With evGW0@r2SCAN, we obtain for Al1 Fe3 In1 Si3 (space group No. 2) (+2% (001) biaxial strain) (remark: doubtful) a calculated E_gap of 0.78 eV.